DFT results

gas-phase reaction TaCl5 + CH3CH2OH → Ta(CH3CH2O)Cl4 + HCl by ωB97M-V//ωB97X-D3(BJ) → Eckart tunneling correction factor for the highest transition state at 100 °C 1, Eckart tunneling correction factor for the highest transition state at 200 °C 1, Eckart tunneling correction factor for the highest transition state at 300 °C 1, Eckart tunneling correction factor for the highest transition state at 400 °C 1
gas-phase reaction SiF4 + CH3C(O)OH → SiF3OC(CH3)(O) + HF by ωB97M-V//ωB97X-D3(BJ) → Eckart tunneling correction factor for the highest transition state at 100 °C 1, Eckart tunneling correction factor for the highest transition state at 200 °C 1, Eckart tunneling correction factor for the highest transition state at 300 °C 1, Eckart tunneling correction factor for the highest transition state at 400 °C 1
protolytic ligand substitution of HfCl4(g) with CH3CH(CH3)OH(g) that produces Hf(CH3CH(CH3)O)Cl3(g) and releases HCl(g) by ωB97M-V//ωB97X-D3(BJ) → Eckart tunneling correction factor for the highest transition state at 100 °C 1, Eckart tunneling correction factor for the highest transition state at 200 °C 1, Eckart tunneling correction factor for the highest transition state at 300 °C 1, Eckart tunneling correction factor for the highest transition state at 400 °C 1
the gas-phase ligand exchange MoCp2Cl2 + Al(CH3)3 → Mo(CH3)Cp2Cl + Al(CH3)2Cl by ωB97M-V//ωB97X-D3(BJ) (remark: spin-contaminated) → Eckart tunneling correction factor for the highest transition state at 100 °C 1, Eckart tunneling correction factor for the highest transition state at 200 °C 1, Eckart tunneling correction factor for the highest transition state at 300 °C 1, Eckart tunneling correction factor for the highest transition state at 400 °C 1
vapor-phase conversion of In(CH3)3 and TiCl4 into In(CH3)2Cl and Ti(CH3)Cl3 by exchange of ligands by ωB97M-V//ωB97X-D3(BJ) → Eckart tunneling correction factor for the highest transition state at 100 °C 1, Eckart tunneling correction factor for the highest transition state at 200 °C 1, Eckart tunneling correction factor for the highest transition state at 300 °C 1, Eckart tunneling correction factor for the highest transition state at 400 °C 1
the gas-phase protolysis Pt(acac)2 + (CH3)2NNH2 → Pt(CH3N(CH3)NH)(acac) + Hacac, Hacac: acetylacetone (enol), acac: acetylacetonate by ωB97M-V//ωB97X-D3(BJ) → Eckart tunneling correction factor for the highest transition state at 100 °C 1, Eckart tunneling correction factor for the highest transition state at 200 °C 1, Eckart tunneling correction factor for the highest transition state at 300 °C 1, Eckart tunneling correction factor for the highest transition state at 400 °C 1
gas-phase abstraction Ru(EtCp)(dmpd) + F → Ru(cyclo[C(CHCH3)CHCHCHCH])(dmpd) + HF, dmpd: 2,4-dimethylpentadienyl by ωB97M-V//ωB97X-D3(BJ) → Eckart tunneling correction factor for the highest transition state at 100 °C 1, Eckart tunneling correction factor for the highest transition state at 200 °C 1, Eckart tunneling correction factor for the highest transition state at 300 °C 1, Eckart tunneling correction factor for the highest transition state at 400 °C 1
gas-phase protolysis MgCp2 + HCOOH → Mg(HCOO)Cp + CpH by ωB97M-V//ωB97X-D3(BJ) → Eckart tunneling correction factor for the highest transition state at 100 °C 1, Eckart tunneling correction factor for the highest transition state at 200 °C 1, Eckart tunneling correction factor for the highest transition state at 300 °C 1, Eckart tunneling correction factor for the highest transition state at 400 °C 1
gas-phase reaction NbHCl4 + H2 → NbH2Cl3 + HCl by ωB97M-V//ωB97X-D3(BJ) → Eckart tunneling correction factor for the highest transition state at 100 °C 1.1, Eckart tunneling correction factor for the highest transition state at 200 °C 1.1, Eckart tunneling correction factor for the highest transition state at 300 °C 1.1, Eckart tunneling correction factor for the highest transition state at 400 °C 1
gas-phase protolysis Ni(Me-amd)2 + N2H4 → Ni(Me-amd)(NH2NH) + HMe-amd, HMe-amd: N,N'-dimethylacetamidine, Me-amd: N,N'-dimethylacetamidinate by ωB97M-V//ωB97X-D3(BJ) → Eckart tunneling correction factor for the highest transition state at 100 °C 1, Eckart tunneling correction factor for the highest transition state at 200 °C 1, Eckart tunneling correction factor for the highest transition state at 300 °C 1, Eckart tunneling correction factor for the highest transition state at 400 °C 1
gas-phase reaction W(CH3O)Br4 + CH3OH → W(CH3O)2Br3 + HBr by ωB97M-V//ωB97X-D3(BJ) → Eckart tunneling correction factor for the highest transition state at 100 °C 1, Eckart tunneling correction factor for the highest transition state at 200 °C 1, Eckart tunneling correction factor for the highest transition state at 300 °C 1, Eckart tunneling correction factor for the highest transition state at 400 °C 1
protolytic ligand substitution of SnCl4(g) with CH3CH(CH3)OH(g) that produces Sn(CH3CH(CH3)O)Cl3(g) and releases HCl(g) by ωB97M-V//ωB97X-D3(BJ) → Eckart tunneling correction factor for the highest transition state at 100 °C 1, Eckart tunneling correction factor for the highest transition state at 200 °C 1, Eckart tunneling correction factor for the highest transition state at 300 °C 1, Eckart tunneling correction factor for the highest transition state at 400 °C 1